First-principles data

ωB97M-V/C-PCM//B3LYP-D4 predicts that the cleavage of the Sc–O bond by aqueous OH⁻ in the ScF2(H2O)-OSc(OH)2(H2O) cluster model of Sc2O3 (3 further explicit waters, etchant at 1 mol/L, hydrolysis) (remark: this method missed its lab check; the metal has fewer neighbors than in many solids, so may react far more easily than its film; the metal may hold too few waters; ωB97M-V's barriers on metals are below measured ones; forms with a further bridge, which can be much lower, were left out) has a ΔG‡(25 °C, largest rise from reactants or any earlier minimum) of 61.6 kJ/mol and a log10 k (Eyring, per bond, k in s⁻¹, 25 °C, 1 M etchant) of 2.0.

LC-ωPBE-D3(BJ)/SMD//B3LYP-D4 gives the aqueous cleavage of the Ge-H bond of Ge(SiH3)2(OH)-H (a cluster model of SiGe) by HF2⁻ (3 further explicit waters, etchant at 1 mol/L, direct path with no adduct) (remark: this method missed its lab check; ωB97M-V's barriers for Ge and SiGe are far above those from measured etch rates) a ΔG‡(25 °C, largest rise from reactants or any earlier minimum) of 119.3 kJ/mol and a log10 k (Eyring, per bond, k in s⁻¹, 25 °C, 1 M etchant) of -8.1.